formula	symmetry	method	absorption cross section per particle volume (C_abs/V) for a small sphere immersed in water, 400 to 700 nm [μm²/μm³]	absorption cross section per particle volume (C_abs/V) for a small sphere immersed in water, 700 to 1350 nm [μm²/μm³]
DyPdGa2	Cmcm, #63	r²SCAN	17	5.7
MgZr2Zn2	P4/mbm, #127	r²SCAN	19	4.4
Ta5Ni4As4	I4/m, #87	r²SCAN	12	4.4
Sr2MgAu4In3	P-4m2, #115	r²SCAN	27	4.6
Mo2Zn9Ga3	P-3m1, #164	r²SCAN	7.5	7.9
ZrCrMn	Imma, #74	r²SCAN	13	4.6
Ti4MoFe3	P4/mmm	r²SCAN	8.2	3.6
SrAu2Zn	Pnma, #62	r²SCAN	23	5.7
L12 Cu3Al	Pm-3m	r²SCAN	25	0.74
Hf4SiC2Sb	P-6m2, #187	r²SCAN	15	6.4
Sr2NiZn2	C2/m, #12	r²SCAN	26	7.0
Sr8IrGa2	C2/m	r²SCAN	28	7.4
Zr8Cu3Ag	P4/mmm, #123	r²SCAN	13	4.5
PdAg2F	P4/mmm, #123	r²SCAN	29	9.2
La3Sc2Ga4	C2/m, #12	r²SCAN	19	5.2
Pt5Ag2Zn	I4/mmm, #139	r²SCAN	13	3.0